Simulation summary

Q: What does MACE-MPA-0 (machine-learned potential) give for Tl2Zn3N2Te [P6/mmm, No. 191]?
A: The elastic constant C11 is 85.14 GPa, the elastic constant C12 is 86.70 GPa, the elastic constant C13 is 12.79 GPa, the elastic constant C33 is 61.49 GPa and the elastic constant C44 is 4.71 GPa.

Task: estimate the PET-MAD-S 1.6 (machine-learned potential) result for Sb4Te2Se [R-3m] (remark: doubtful: it relaxed to a cell whose proportions differ from the given one's by over 8%).
Answer: volume 33 Å³ per atom

Task: estimate the DFT (LDA) result for Ta2WMo2 [C2/m, No. 12].
Answer: density of states within about 0.2 eV of the Fermi level 0.493 states/eV per atom

Task: estimate the DFT-PBE result for Co3NiCu3Hg [P-6m2] (on the lattice of Co3NiCu3Zn).
Answer: density of states within about 0.2 eV of the Fermi level 0.839 states/eV per atom, spin polarisation near the Fermi level -58.65 % and largest spin moment on one atom 1.475 μB

Task: estimate the DFT-PBEsol result for a sheet of Nb2CS2 (+1% uniaxial strain along a shortest lattice vector).
Answer: work function 5.6 eV

Q: What does DFT-HSE06 give for VSTe [P3m1]?
A: The theoretical band gap is 0.0 eV.

Task: estimate the DFT-PBEsol result for MgInB2C2 [Pmm2, No. 25].
Answer: density 4.399 g/cm³, mean distance to the nearest neighbour 1.909 Å, lattice constant a 2.649 Å, lattice constant b 5.292 Å, lattice constant c 4.977 Å and mean distance from the In site to its 12 nearest neighbours 2.843 Å

Task: estimate the DFT-PBEsol result for ordered Al0.5Sc0.25In0.25N [R3m, No. 160].
Answer: mean electron effective mass 0.56 electron masses

Task: estimate the DFT (LDA) result for SnPtS4 [P2/m, No. 10] (at 4 GPa) (remark: doubtful: the gap is so narrow that the bands may be crossed or inverted).
Answer: theoretical smallest direct gap 0.343 eV

Task: estimate the DFT (LDA) result for HfSiN2O [Cc, No. 9] (remark: doubtful: it includes the strain energy of another functional's geometry).
Answer: formation energy -2.3 eV per atom

Q: What does rev-vdW-DF2 give for CoAuSn4 [C2/m]?
A: The net magnetic moment is 0.1 μB per atom.

Task: estimate the DFT-PBE result for LiAg3 [I4/mmm, No. 139].
Answer: volume 17 Å³ per atom

Task: estimate the DFT-PBEsol result for Nb2S5 [I4/mmm] (at 6 GPa).
Answer: volume 24 Å³ per atom

Q: What does DFT-PBEsol give for AlWCO [P3m1, No. 156] (in the unit cell of AlWCN)?
A: The density of states within about 0.2 eV of the Fermi level is 0.547 states/eV per atom, the mean Fermi velocity is 2.454 10⁵ m/s, the Drude plasma energy (mean over directions) is 3.006 eV, the Drude plasma energy (in the basal plane) is 3.270 eV, the Drude plasma energy (along c) is 2.394 eV and the resistivity times mean free path, ρλ (mean over directions) is 14.80 10⁻¹⁶ Ω m².

Q: What does DFT-r2SCAN give for rock-salt VN [Fm-3m]?
A: The density of states within about 0.2 eV of the Fermi level is 0.838 states/eV per atom and the mean Fermi velocity is 4.387 10⁵ m/s.

Task: estimate the PBE0 result for antifluorite rubidium oxide.
Answer: theoretical band gap 3.7 eV

Q: What does WC give for ZrRe2 [P63/mmc]?
A: The density of states within about 0.4 eV of the Fermi level is 0.950 states/eV per atom.

Task: estimate the MS2 result for ordered ScIn0.5Al0.5O3 [R3, No. 146].
Answer: volume 11 Å³ per atom

Q: What does DFT-PBE give for HfZrSiO6 [P3m1, No. 156]?
A: The volume is 10 Å³ per atom.

Task: estimate the PBE+D3(BJ) result for wurtzite silicon carbide.
Answer: theoretical band gap 2.3 eV
In experiments on SiC (P63mc), the band gap is 3.2 eV (2H).

Q: What does DFT-PBE give for GeSi11C2 [R3m] (-1.2% biaxial strain in the (0001) plane)?
A: The density of states within about 0.4 eV of the Fermi level is 0.109 states/eV per atom.

Task: estimate the DFT-HSE06 result for ordered CaZr0.5Ti0.5O3 [P4/mmm, No. 123].
Answer: theoretical smallest direct gap 3.994 eV

Task: estimate the PET-OMAD-S+D3(BJ) (machine-learned potential) result for ordered Sc0.5Ga0.25Al0.25N [P3m1, No. 156] ((0001) biaxial strain, ε = -3%).
Answer: energy relative to the unstrained cell 18.34 meV/atom and mean in-plane stress, positive in tension -8.536 GPa

Q: What does PET-OMAD-S+D3(BJ) (machine-learned potential) give for yttrium scandate [P2/m, No. 10] ((001) biaxial strain, ε = -1%)?
A: The volume is 12 Å³ per atom.